Calculated properties

Holes in SrErCuS3 (Cmcm) was studied in HSE06 hybrid DFT, where its Seebeck coefficient α for a doping density of 1e+18/cm³ at 300 K equals 558 μV/K, its Seebeck coefficient α for a doping density of 1e+19/cm³ at 300 K equals 361 μV/K, its Seebeck coefficient α for a doping density of 1e+20/cm³ at 300 K equals 176 μV/K and its Seebeck coefficient α for a doping density of 1e+21/cm³ at 300 K equals 60 μV/K.
Within HSE06+SOC, CB electrons in CaAgScF6 (P42nm, tetragonal) is found to have a Seebeck coefficient α for a doping density of 1e+18/cm³ at 300 K of -439 μV/K, a Seebeck coefficient α for a doping density of 1e+19/cm³ at 300 K of -246 μV/K and a Seebeck coefficient α for a doping density of 1e+20/cm³ at 300 K of -87 μV/K.
Within r²SCAN+SOC, hole carriers in half-Heusler HfRhBi (remark: The undoped crystal's own electrons and holes change the coefficient by 10 μV/K or more up to 10¹⁸ per cm³ at 600 K and up to 10¹⁹ at 900 K, and the second set's often at heavier doping and lower temperature too. Those values hang on the gap, and on giving electrons and holes the same relaxation time. HSE06 gives these bands a gap of 0.76 eV) is found to have a Seebeck coefficient α for a doping density of 1e+18/cm³ at 300 K of 511 μV/K, a Seebeck coefficient α for a doping density of 1e+19/cm³ at 300 K of 316 μV/K, a Seebeck coefficient α for a doping density of 1e+20/cm³ at 300 K of 143 μV/K and a Seebeck coefficient α for a doping density of 1e+21/cm³ at 300 K of 45 μV/K.
Within HSE06+SOC, CB electrons in orthorhombic lithium borohydride is found to have a Seebeck coefficient α for a doping density of 1e+18/cm³ at 300 K of -704 μV/K, a Seebeck coefficient α for a doping density of 1e+19/cm³ at 300 K of -505 μV/K, a Seebeck coefficient α for a doping density of 1e+20/cm³ at 300 K of -310 μV/K and a Seebeck coefficient α for a doping density of 1e+21/cm³ at 300 K of -131 μV/K.
Within r²SCAN+SOC, hole carriers in scandium oxysulfide (P63/mmc, hexagonal) is found to have a Seebeck coefficient α for a doping density of 1e+18/cm³ at 300 K of 570 μV/K, a Seebeck coefficient α for a doping density of 1e+19/cm³ at 300 K of 374 μV/K, a Seebeck coefficient α for a doping density of 1e+20/cm³ at 300 K of 198 μV/K and a Seebeck coefficient α for a doping density of 1e+21/cm³ at 300 K of 64 μV/K.
Electrons in CuS2F (C2221) was studied in r²SCAN+SOC (remark: The undoped crystal's own electrons and holes change the coefficient by 10 μV/K or more up to 10²¹ per cm³ at 300 K, up to 10²¹ at 600 K and up to 10²¹ at 900 K, and the second set's often at heavier doping and lower temperature too. Those values hang on the overlap, and on giving electrons and holes the same relaxation time. r2SCAN can close a real gap. HSE06 gives these bands no gap), where its Seebeck coefficient α for a doping density of 1e+18/cm³ at 300 K equals -4 μV/K, its Seebeck coefficient α for a doping density of 1e+19/cm³ at 300 K equals -4 μV/K, its Seebeck coefficient α for a doping density of 1e+20/cm³ at 300 K equals -5 μV/K and its Seebeck coefficient α for a doping density of 1e+21/cm³ at 300 K equals -6 μV/K.
Within HSE06+SOC, hole carriers in tin(II) iodide (C2/m, monoclinic) is found to have a Seebeck coefficient α for a doping density of 1e+18/cm³ at 300 K of 499 μV/K, a Seebeck coefficient α for a doping density of 1e+19/cm³ at 300 K of 304 μV/K, a Seebeck coefficient α for a doping density of 1e+20/cm³ at 300 K of 139 μV/K and a Seebeck coefficient α for a doping density of 1e+21/cm³ at 300 K of 52 μV/K.
Within r²SCAN+SOC, hole carriers in Cs2SiSe4 (C2/m, monoclinic) is found to have a Seebeck coefficient α for a doping density of 1e+18/cm³ at 300 K of 609 μV/K, a Seebeck coefficient α for a doping density of 1e+19/cm³ at 300 K of 411 μV/K, a Seebeck coefficient α for a doping density of 1e+20/cm³ at 300 K of 216 μV/K and a Seebeck coefficient α for a doping density of 1e+21/cm³ at 300 K of 41 μV/K.
Within r²SCAN+SOC, CB electrons in ordered Mg0.25Hg0.75Te (I-42m, tetragonal) (remark: The undoped crystal's own electrons and holes change the coefficient by 10 μV/K or more up to 10¹⁸ per cm³ at 600 K and up to 10¹⁸ at 900 K, and the second set's often at heavier doping and lower temperature too. Those values hang on the gap, and on giving electrons and holes the same relaxation time. r2SCAN usually makes a gap too narrow. HSE06 gives these bands a gap of 0.54 eV) is found to have a Seebeck coefficient α for a doping density of 1e+18/cm³ at 300 K of -108 μV/K and a Seebeck coefficient α for a doping density of 1e+19/cm³ at 300 K of -42 μV/K.
Electrons in Hg2CdTe2Se (Cmc21) was studied in HSE06+SOC, where its Seebeck coefficient α for a doping density of 1e+18/cm³ at 300 K equals -102 μV/K and its Seebeck coefficient α for a doping density of 1e+19/cm³ at 300 K equals -37 μV/K.
Hole carriers in TaSbO5 (C2/c, monoclinic) was studied in HSE06+SOC, where its Seebeck coefficient α for a doping density of 1e+18/cm³ at 300 K equals 580 μV/K, its Seebeck coefficient α for a doping density of 1e+19/cm³ at 300 K equals 383 μV/K, its Seebeck coefficient α for a doping density of 1e+20/cm³ at 300 K equals 195 μV/K and its Seebeck coefficient α for a doping density of 1e+21/cm³ at 300 K equals 67 μV/K.
Hole carriers in CdIn4P4S (R3m, rhombohedral) was studied in HSE06+SOC, where its Seebeck coefficient α for a doping density of 1e+18/cm³ at 300 K equals 446 μV/K, its Seebeck coefficient α for a doping density of 1e+19/cm³ at 300 K equals 256 μV/K, its Seebeck coefficient α for a doping density of 1e+20/cm³ at 300 K equals 118 μV/K and its Seebeck coefficient α for a doping density of 1e+21/cm³ at 300 K equals 33 μV/K.